Computed values

compound & space group & functional & remark & result \\
\hline
C$_4$H$_8$Li$_2$N$_8$O$_{10}$ & P$\bar{1}$ & r2SCAN+rVV10 shifted to the HSE06 gap & - & index of refraction at 589 nm along a principal axis tilted 26° from a 1.47; real part of the refractive index at 589 nm with the electric field 46° off the b axis 1.93; refractive index (589 nm, 45° from c) 2.08 \\
AgMgGe2O6 & C2/c & r2SCAN & elastically unstable & elastic constant C$_{46}$ 23.2 GPa \\
FeCoPt2 & Pmm2 & r2SCAN & - & magnetic moment 1.5 μB/atom \\
Hf2Fe12P7 & P-6 & r2SCAN & - & ⟨V$_{Bader}$⟩(Hf) 12.5 Å^3; ⟨V$_{Bader}$⟩(Fe) 10.1 Å^3; ⟨V$_{Bader}$⟩(P) 14.0 Å^3 \\
CuInY$_4$ & P2$_1$/m & r2SCAN & - & unscreened Drude ħω_p 1.72 eV; unscreened plasma energy (minimum over polarisation directions) 1.54 eV; lowest-energy plasmon 11.98 eV; LSPR quality factor −ε′/ε″ (λ = 633 nm) 0.11; α$_s$ (opaque sample) 45 %; daylight transmittance of a 10 nm film 30 % \\
EuRuB & P4/nmm & r2SCAN+rVV10 & - & average interband ε₂ between 800 and 2500 nm 16 \\
AuCuSr$_3$ & C2/m & r2SCAN & - & ⟨V$_{Bader}$⟩(Sr) 28.5 Å^3; ⟨V$_{Bader}$⟩(Cu) 33.6 Å^3; ⟨V$_{Bader}$⟩(Au) 49.8 Å^3 \\
CsNpO$_5$Sr$_2$ & Immm & r2SCAN+U & - & closest Np–O contact distance 2.12 Å; closest Sr–O contact distance 2.44 Å; closest Cs–O contact distance 3.23 Å \\
BiCl$_6$CsV & P312 & r2SCAN+U+rVV10 & - & Cs 5p electron count per atom (filled states) 6.0; band center ε_5p − E$_{VBM}$ of occupied Cs states -8.08 eV; Bi 6s electron count per atom (filled states) 2.0; band center ε_6s − E$_{VBM}$ of occupied Bi states -10.47 eV; Bi 6p electron count per atom (filled states) 1.8; V 3d electron count per atom (filled states) 3.6 \\
As$_2$P$_2$Ti$_3$Zr & P3m1 & r2SCAN & - & computed energy band gap 0.0 eV \\
C$_{29}$H$_{33}$BNO$_2$P & P1 & r2SCAN+rVV10 & - & atomic volume 9 A^3/atom \\
Ca$_2$IrO$_6$Zn & C2/m & r2SCAN shifted to the HSE06 gap & - & computed onset energy in excess of the band gap E$_g$ 0.25 eV; photon energy at which the direct absorption coefficient reaches 10 μm⁻¹ 2.17 eV; optical absorption coefficient for vertical transitions at a wavelength of 589 nm 5.2 per μm; ideal solar cell efficiency for a 0.5 μm thick absorber with direct absorption only 20.0 % \\